First-principles data

[r2SCAN] BaCaSn (No. 62): high-frequency dielectric constant ε∞ (r2SCAN) = 14.15
[r2SCAN] YSBr (No. 59): high-frequency dielectric constant ε∞ (r2SCAN) = 4.34
[r2SCAN] Ag2VO2(AsO4) (No. 2): high-frequency dielectric constant ε∞ (r2SCAN) = 4.77
[r2SCAN] HgCd2S3 (Cc): high-frequency dielectric constant ε∞ (r2SCAN) = 6.58